{"formula": "AlSe", "sg": "Pnnm", "xc": "evGW@r2SCAN", "computed minimum vertical band gap [eV]": 3.007, "median optical excitation energy [eV]": 6.270}
{"formula": "Cd3Al2Se6", "sg": "R3", "xc": "HSE06", "theoretical density [g/cm3]": 4.675, "nearest-neighbor distance averaged over all atoms [angstrom]": 2.464, "unit cell dimension a [angstrom]": 7.290, "lattice constant c [angstrom]": 20.03, "mean Cd-site bond distance (CN = 4) [angstrom]": 2.648}
{"formula": "MgNi4Ga3", "sg": "R-3m", "xc": "MACE-MPA-0 (machine-learned potential)", "remark": "without LO-TO splitting", "ω_max(Γ) [1/cm]": 307}
{"formula": "K3Mg2F7", "sg": "I4/mmm", "xc": "r2SCAN", "atomic volume [Å^3/atom]": 14}